CsSbClF₃ in I4̄2m, tetragonal by DFT-r2SCAN -> occupation n_3p per Cl atom 5.6, barycentre of the filled part of the Cl 3p band referenced to the valence band edge E_v -1.52 eV, occupation n_2p per F atom 5.6, barycentre of the filled part of the F 2p band referenced to the valence band edge E_v -3.98 eV
CsKAuP in P2₁/m, monoclinic by r2SCAN+rVV10 -> occupation n_5p per Cs atom 6.0, barycentre of the filled part of the Cs 5p band referenced to the valence band edge E_v -9.84 eV, occupation n_3p per K atom 6.0, barycentre of the filled part of the K 3p band referenced to the valence band edge E_v -15.08 eV, occupation n_5d per Au atom 9.7, barycentre of the filled part of the Au 5d band referenced to the valence band edge E_v -4.05 eV